Computed values

- KCoCrF6 (space group F-43m): r2SCAN+U mean atomic volume 13.7 A^3/atom
- Bi₄La₂O₆Te₃ (space group C2/m, no. 12): r2SCAN+D4 formation energy from the elements -1.78 eV per atom